r2SCAN meta-GGA run on Ga4La3Ge (I4/mcm, #140) finished: R at λ = 450 nm = 52 %, R at λ = 550 nm = 48 %, R at λ = 633 nm = 49 %, R at λ = 650 nm = 48 %
r2SCAN meta-GGA run on AlGaZr4C2 (P-6m2, #187) finished: R at λ = 450 nm = 47 %, R at λ = 550 nm = 42 %, R at λ = 633 nm = 48 %, R at λ = 650 nm = 49 %
r2SCAN+rVV10 run on Bi3YLa2 (I4/mmm, #139) finished: R at λ = 450 nm = 40 %, R at λ = 550 nm = 40 %, R at λ = 633 nm = 39 %, R at λ = 650 nm = 39 %
r2SCAN meta-GGA run on CuNi3ScB (P6/mmm, #191) finished: R at λ = 450 nm = 49 %, R at λ = 550 nm = 56 %, R at λ = 633 nm = 66 %, R at λ = 650 nm = 67 %
r2SCAN meta-GGA run on PtPd3Mn2 (Cmmm, #65) finished: R at λ = 450 nm = 61 %, R at λ = 550 nm = 59 %, R at λ = 633 nm = 58 %, R at λ = 650 nm = 58 %
r2SCAN meta-GGA run on Ti3PtN (Pm-3m) finished: R at λ = 450 nm = 44 %, R at λ = 550 nm = 53 %, R at λ = 633 nm = 56 %, R at λ = 650 nm = 55 %
r2SCAN meta-GGA run on ZnPtNb (Immm, #71) finished: R at λ = 450 nm = 57 %, R at λ = 550 nm = 60 %, R at λ = 633 nm = 63 %, R at λ = 650 nm = 64 %
r2SCAN meta-GGA run on Zn15Cu2Ca2 (R-3m, #166) finished: R at λ = 450 nm = 67 %, R at λ = 550 nm = 64 %, R at λ = 633 nm = 68 %, R at λ = 650 nm = 69 %
r2SCAN meta-GGA run on Zn2AuPt (I4/mmm, #139) finished: R at λ = 450 nm = 44 %, R at λ = 550 nm = 55 %, R at λ = 633 nm = 68 %, R at λ = 650 nm = 70 %
r2SCAN meta-GGA run on Mg2Ir5InSi2 (P4/mbm) finished: R at λ = 450 nm = 48 %, R at λ = 550 nm = 56 %, R at λ = 633 nm = 58 %, R at λ = 650 nm = 58 %
r2SCAN meta-GGA run on Al4Ga (I4/mmm, #139) finished: R at λ = 450 nm = 92 %, R at λ = 550 nm = 90 %, R at λ = 633 nm = 89 %, R at λ = 650 nm = 88 %
r2SCAN meta-GGA run on Ir2Ca2B (Immm, #71) finished: R at λ = 450 nm = 47 %, R at λ = 550 nm = 45 %, R at λ = 633 nm = 41 %, R at λ = 650 nm = 41 %